DFT results

According to ωB97M-V/SMD//B3LYP-D4 with no outer waters, aqueous-phase [Ga(C$_{2}$H$_{8}$N$_{2}$)$_{3}$]3+ (octahedral, singlet, ligand bound by 6 amine N; ligand, in any protonation state: ethylenediamine) has a Wiberg bond order from Ga to the ligand's amine N of 0.43.